DFT results

Compound & Symmetry & Case & Method & Theoretical band gap [eV] \\
\hline
(100) Co$_3$FeNi$_2$ surface & C2/m & t$_{film}$ = 10.4 Å & HSE12s & 0.00 \\